(011)-oriented orthorhombic perovskite CaCoO$_3$ surface
functional: r²SCAN
surface formation energy: 0.99 J m⁻²

Ti$_2$BeB$_3$ in Imma, no. 74, spin-orbit: if heavy
functional: phonons alone in r2SCAN, at 300 K
resistivity due to electron-phonon scattering at room temperature: 16.40 μΩ·cm
r2SCAN electron mean free path at room temperature, including any spin-orbit correction: 10.5 nm

Pr$_2$BC$_2$ in I4/mmm, no. 139
functional: r²SCAN
remark: 4f moments left out
magnetic moment per atom: 0.00 μ_B/atom

ThMo$_6$Se$_8$ in R$\bar{3}$, no. 148, gap: HSE06, wavelength: 1550, thickness: 500
functional: r2SCAN+rVV10 with independent particles and HSE06's gap, at long wavelengths
static refractive index in the independent-particle approximation: 3.96
Δn(ω→0) in the IPA: 0.261

GdBiTi$_2$O$_7$ in P2$_1$, no. 4
functional: r2SCAN+U
B$_0$: 156 GPa

DyNiCuSi$_2$ in P4/nmm, no. 129
functional: r²SCAN
mass per unit volume: 7.51 g cm⁻³
energy relative to competing phases: -3 meV/atom
electronic DOS g(E$_F$): 0.37 per eV per atom

IrSiSe in P21/c, gap: G0W0, wavelength: 365, period: 100, width: 30, height: 150
functional: Meep, on r2SCAN+rVV10 with the gap of G0W0 from r2SCAN
WGP extinction ratio at λ = 365 nm: 29.4 dB
wire grid polariser transmission at 365 nm: 59 %

CuGaGeSiAs$_4$ in I$\bar{4}$, no. 82, wavelength: 193
functional: HSE06
193 nm refractive index calculated with the HSE06 hybrid functional: 1.77
birefringence Δn (λ = 193 nm, HSE06 bands): 0.019